Computed values

* hexagonal TiScC₂ (space group #194): r²SCAN heat of formation -0.7 eV/atom
* orthorhombic In₂CoSc (space group #63): r²SCAN volumetric mass density 7.25 g cm⁻³, E_hull (compound itself excluded from the hull) 87 meV per atom, cohesion energy 3.65 eV/atom, density of states at the Fermi energy 0.34 per eV per atom
* tetragonal Co₂AsO₆ (space group #136): PBE largest atomic magnetic moment 0.35 Bohr magnetons, magnetization 0.15 T, absolute spin polarisation at the Fermi level 65 %, E(lowest non-FM order) − E(FM) 11 meV per magnetic atom
* KNiFeF6 (space group P42/mmc): r²SCAN heat of formation -2.6 eV/atom
* tetragonal CrCs₂Cl₅ (space group #123): r2SCAN+U largest atomic magnetic moment 2.75 Bohr magnetons, magnetization 0.00 T, E(lowest non-FM order) − E(FM) -12 meV per magnetic atom
* triclinic Au₃Ni₂Rb₅O₁₀ (space group #1): r2SCAN+U calculated minimum direct band gap 1.47 eV
* rhombohedral sodium hexafluorogallate (space group #148): r2SCAN+rVV10 volumetric mass density 3.42 g cm⁻³, cohesion energy 4.22 eV/atom
* tetragonal PdV₄TiSb₂ (space group #115): r²SCAN volumetric mass density 7.82 g cm⁻³, E_hull (compound itself excluded from the hull) 128 meV per atom, cohesion energy 4.34 eV/atom, density of states at the Fermi energy 0.62 per eV per atom
* trigonal Ba₃GaO₆B (space group #147), without spin polarization: r2SCAN+U heat of formation -2.8 eV/atom
* tetragonal CuPt₂Hf (space group #139): r²SCAN net magnetization 0.0 μ_B/atom
* cubic Zn₂MgTh (space group #225): r²SCAN volume per atom 21 Å3/atom
* monoclinic Cr₂LiO₅ (space group #15): r2SCAN+U net magnetization 0.4 μ_B/atom
* cubic CrTlCs₂F₆ (space group #225): r²SCAN heat of formation -2.9 eV/atom
* tetragonal SnCdTl₂Se₄ (space group #125): r2SCAN+rVV10 net magnetization 0.0 μ_B/atom
* hexagonal LuPbRbF₆ (space group #174): r²SCAN volumetric mass density 7.40 g cm⁻³, cohesion energy 4.92 eV/atom
* KAgF6 (space group R-3m): r²SCAN volumetric mass density 3.64 g cm⁻³, E_hull (compound itself excluded from the hull) 6 meV per atom, cohesion energy 2.63 eV/atom